Calculated properties

Bi2Se3O10 (space group C2/c), Sb substituting for Se (3-fold site), 1 in 6; r2SCAN+D3(BJ)-ATM; net spin moment of the cell: 1 μB; largest spin moment on one atom: 0.154 μB
Al2S3 (dialuminum trisulfide) (space group R-3), Si_{Al} center (site 2 of 3), 1 in 16; DFT-LDA (remark: doubtful); net spin moment of the cell: 0.411 μB; largest spin moment on one atom: 0.083 μB
NiO2Te (space group R-3m), F_{O} center, 1 in 16; HSE06 hybrid DFT; net spin moment of the cell: 0.780 μB; largest spin moment on one atom: 1.736 μB
LaScO3 (space group P21/m), neutral La vacancy, 30-atom cell; r2SCAN meta-GGA; net spin moment of the cell: 3 μB; largest spin moment on one atom: 0.739 μB
OS2Y2 (space group P21/c), Br_{S} center (5-fold site), 1 in 16; r2SCAN+D3(BJ)-ATM; net spin moment of the cell: 0.922 μB; largest spin moment on one atom: 0.053 μB
BiCu2LaO2Se2 (space group P4mm), Sb_{Se} center (site 2 of 2), 1 in 8; HSE06 hybrid DFT (remark: doubtful); net spin moment of the cell: 1 μB
In2Ga2S3Te (space group P3m1), neutral Ga-on-Te antisite, 32-atom cell; rVV10 (remark: doubtful: the moment doesn't fit the electron count, so bands are partly filled on this k-mesh); net spin moment of the cell: 0.556 μB; largest spin moment on one atom: 0.090 μB
KCrO2 (potassium chromite) (space group C2/m), Sn_{Cr} center, 1 in 8; DFT (PBEsol) (remark: doubtful: the run may have ended in a false, metastable or unconverged electronic or spin state); net spin moment of the cell: 2 μB
IInTe (space group C2/m), V_{In}× center, 36-atom cell; vdW-DF-cx; net spin moment of the cell: 1 μB; largest spin moment on one atom: 0.434 μB
CrLiO4Rb (space group P31c), F_{O} center (5-fold site), 12.5% F; HSE06 hybrid DFT; net spin moment of the cell: 1 μB
BHfRh3 (space group Pm-3m), V_{Hf}× center, 35-atom cell; DFT-LDA (remark: doubtful); net spin moment of the cell: 0.000 μB
Mg2GeO4 (magnesium orthogermanate) (space group I41/amd), Ni_{Mg} center, 1 in 8; DFT (PBEsol); net spin moment of the cell: 1.999 μB; largest spin moment on one atom: 1.517 μB; median energy of the optical transitions: 10.06 eV
bixbyite In2O3 (space group Ia-3), Be substituting for In (site 2 of 2), 1 in 16; r2SCAN+D3(BJ)-ATM; net spin moment of the cell: 1 μB; largest spin moment on one atom: 0.315 μB
GaIn7Se5Te3 (space group P3m1), Te_{In}× center (site 2 of 7), 48-atom cell; rVV10; net spin moment of the cell: 1 μB; largest spin moment on one atom: 0.251 μB
3R-gallium monoselenide, Ta_{Se} center (site 1 of 2), 7.14% Ta; r2SCAN+rVV10; net spin moment of the cell: 1 μB; largest spin moment on one atom: 0.780 μB
Ca3CoRhO6 (space group R-3c), neutral Ca-on-Co antisite, 44-atom cell; r2SCAN+rVV10; net spin moment of the cell: 12.99 μB; largest spin moment on one atom: 2.886 μB